We ran PBE on a 2D sheet of S2 Se2 Sn1 W1 (remark: doubtful) and found that its N(E) within ~0.2 eV of E_F is 0.325 states/eV per atom.
When Ag2 Ni1 Pt1 Si4 (space group Pm, #6) is calculated with LDA, the N(E) within ~0.2 eV of E_F is 0.308 states/eV per atom.
We ran r²SCAN+SOC on Au3 In4 Sn2 (space group P-3m1, #164) and found that its N(E) within ~0.2 eV of E_F is 0.313 states/eV per atom.
When Mg1 P2 Si1 (space group P3m1, #156) (lattice fixed to that of MgSiAs2) is calculated with AM05, the N(E) within ~0.2 eV of E_F is 0.166 states/eV per atom and the ⟨v_F⟩ is 1.924 10⁵ m/s.
We ran r²SCAN+rVV10 on Ge2 Na1 Zn2 (space group I4/mmm, #139) (lattice fixed to that of SrZn2Ge2) and found that its N(E) within ~0.2 eV of E_F is 0.225 states/eV per atom.
When TaNbCN (space group R3m) (+2% biaxial strain in the (0001) plane, other dimensions held) is calculated with PBEsol, the N(E) within ~0.2 eV of E_F is 0.301 states/eV per atom, the ⟨v_F⟩ is 7.516 10⁵ m/s, the strain-induced change in total energy is 19.37 meV/atom and the mean biaxial stress (tension positive) is 13.95 GPa.
When HfPtSi2 (space group Pmma) is calculated with PBE, the N(E) within ~0.2 eV of E_F is 0.513 states/eV per atom.
When Ag2 Nb1 (space group P6_422, #181) (under 4.5 GPa) is calculated with LDA, the N(E) within ~0.2 eV of E_F is 0.770 states/eV per atom.
We ran PBE on Ge1 O2 Si1 Zn6 (space group Imm2, #44) and found that its N(E) within ~0.2 eV of E_F is 0.215 states/eV per atom.
We ran r2SCAN on In2 O3 (space group P-4m2, #115) (remark: doubtful) and found that its N(E) within ~0.2 eV of E_F is 0.084 states/eV per atom.
When Ag1 Sn2 (space group P6/mmm, #191) is calculated with AM05, the N(E) within ~0.2 eV of E_F is 0.439 states/eV per atom.
We ran r2SCAN on face-centered cubic Ag and found that its N(E) within ~0.2 eV of E_F is 0.258 states/eV per atom, its ⟨v_F⟩ is 14.71 10⁵ m/s, its G_Hill is 29.98 GPa, its VRH-averaged elastic modulus E is 82.09 GPa, its elastic stiffness constant C11 is 125.6 GPa and its elastic stiffness constant C12 is 93.89 GPa. As measured, it has a shear modulus of 27 GPa (isotropic), a Young's modulus of 82.7 GPa (isotropic), a C11 of 124 GPa (A1, single crystal, 298 K, adiabatic) and a C12 of 90 GPa (fcc, single crystal).
When S1 Sc4 Se1 Te4 (space group C2/m, #12) is calculated with PBE+D3(BJ), the N(E) within ~0.2 eV of E_F is 0.163 states/eV per atom.
When Mo3 N2 Ti1 (space group Imm2, #44) is calculated with r2SCAN, the N(E) within ~0.2 eV of E_F is 0.364 states/eV per atom.
We ran WC on Pb2FeNbO6 (space group P4/mmm) and found that its N(E) within ~0.2 eV of E_F is 0.303 states/eV per atom, its spin polarization ratio near the Fermi energy is -43.42 % and its highest spin magnetic moment among all atomic sites is 3.295 μ_B. Measurements on PbFe0.5Nb0.5O3 (alloy, rhombohedral perovskite, R3) find an ordered moment of 2.55 μB (polycrystal, for Fe, 4.2 K, neutron diffraction).
We ran WC on TaNbAl6 (space group P4/mmm) (+0.5% biaxial strain in the (001) plane) and found that its N(E) within ~0.2 eV of E_F is 0.132 states/eV per atom.